Calculated properties

dissociation of adsorbed CH3F into adsorbed CH3 and F on Co(0001); rev-vdW-DF2 (remark: the barrier may be too low, as DFT didn't follow the whole path); C-F distance in the transition state (breaking bond) 2.05 Å; magnitude of the transition state's imaginary frequency (rigid slab) 318 cm-1; net Bader charge on the adsorbate in the transition state -0.42 e; zero-point correction to the forward barrier -0.13 eV
dissociation of adsorbed CCF3 into adsorbed CCF2 and F on Rh(100); rev-vdW-DF2; C-F distance in the transition state (breaking bond) 2.13 Å; magnitude of the transition state's imaginary frequency (rigid slab) 235 cm-1; net Bader charge on the adsorbate in the transition state -0.80 e; zero-point correction to the forward barrier -0.05 eV